Computed values

formula	space group	method	remark	ratio of bulk to shear moduli (K/G)	compressional wave velocity [km s⁻¹]	transverse wave speed cT [km s⁻¹]	vm [km s⁻¹]	Debye characteristic temperature [K]	glass limit of κ_lat [W m-1 K-1]
In₂MoTeO₈	Cmmm, no. 65	r2SCAN meta-GGA	-	1.69	6.19	3.56	3.95	509	1.4
TiPd₄Sn	C2/m, no. 12	r2SCAN meta-GGA	metallic, and in good metals electrons carry most of the heat	4.10	4.59	1.97	2.22	264	0.75